Computed values

formula	case	functional	remark	energy of molecular adsorption, with negative values meaning bound [eV]
low-cristobalite SiO2(101) carrying 4.9 surface-bound OCH3 species per nm²	(dimethylamino)trimethylsilane adsorbed, 1.63 nm² supercell	ωB97M-V//r²SCAN+rVV10	not checked against measurements; a lower, reacted state exists	-0.54